First-principles data

PBE+U gives Ho$_2$GdNi$_2$Ga$_9$ [#71] an atomic volume of 17.8 A^3/atom. GFN1-xTB (tight binding) gives ordered Ga$_{0.5}$Al$_{0.5}$P [#156] (pressure: 2 GPa) an atomic volume of 21.3 A^3/atom. optB86b-vdW gives LaScAlBiO$_6$ [#6] (remark: doubtful: it includes the strain energy of another functional's geometry) an enthalpy of formation of -2.91 eV per atom. SevenNet-l3i5+D3(BJ) (machine-learned potential) predicts that Zr2S3Se [P3m1] has a lowest optical phonon frequency at Γ (imaginary shown as negative) of 28.52 1/cm. rev-vdW-DF2 gives ordered W$_{0.25}$Mo$_{0.75}$O$_2$ [#187] (+2% strain applied along the [1$\bar{1}$00] axis) an orientationally averaged effective hole mass (harmonic average) of 0.521 mₑ, a strain energy of 5.754 meV/atom and an axial stress under uniaxial loading (tensile positive) of 8.053 GPa. DFT-PBE predicts that Zn$_3$SeTe$_2$ [#119] has an orientationally averaged effective hole mass (harmonic average) of 0.191 mₑ, a G$_{Hill}$ of 19.31 GPa, an aggregate Young's modulus Y (VRH) of 50.53 GPa, a C11 of 76.94 GPa and a C12 of 21.89 GPa. DFT-r2SCAN predicts that KScHf$_2$O$_6$ [#38] (remark: doubtful: it includes the strain energy of another functional's geometry) has an enthalpy of formation of -3.44 eV per atom. DFT-PBE predicts that TaGe [#216] has an atomic volume of 25.1 A^3/atom. PET-OMat-S (machine-learned potential) predicts that YScN2 [I41/amd] has an atomic volume of 13.2 A^3/atom. DFT (LDA) gives diamond cubic silicon a bulk modulus K of 96 GPa. Experiment gives Si (Fd-3m) a bulk modulus of 99 GPa (experimental reference value). RPBE gives monoclinic KO$_3$Cl (shear strain of +2.25% between the [100] and [010] directions) a strain energy of 0.245 meV/atom and a σ$_{shear}$ of 0.168 GPa. DFT (LDA) predicts that Al$_4$Te$_2$SeS [#8] has an orientationally averaged effective hole mass (harmonic average) of 0.364 mₑ.